Computed values

crystal	symmetry	system	theory	computed E_gap [eV]
orthorhombic TiAgCu3Te4	I222	-1.6% biaxial strain parallel to (001)	GGA-PBEsol	0.83
InGaB4As6	Cm	-3% uniaxial strain along [001], other dimensions held	HSE	0.72
trigonal ZnPbS2	P3m1	-	r²SCAN	1.09
orthorhombic MoPSb	Cmc21	-2.4% biaxial strain parallel to (100)	r²SCAN	0.00